Computed values

## m-HfO<sub>2</sub>, Os at the Hf position, N↑ − N↓ equivalent to 2 μB at q = 0 and 1 μB at q = -1
HISS results
remark: such values missed their lab check
vertical emission energy if radiative (electron capture at charge 0): 1.57 eV
vertical photoionization energy (electron release from charge -1): 3.42 eV